{"compound": "VOBr", "system": "nanosheet", "method": "WC", "near-Fermi-level density of states (DOS, window half-width ≈ 0.2 eV) [states/eV per atom]": 0.775, "spin polarisation in the vicinity of the Fermi level [%]": 99.81, "maximum spin magnetic moment on a single atom [Bohr magnetons]": 1.795}